DFT results

Formula  Symmetry  Method  V/N [Å^3/atom]
MgGeAl2In2O8  Cm  DFT-PBEsol  11.4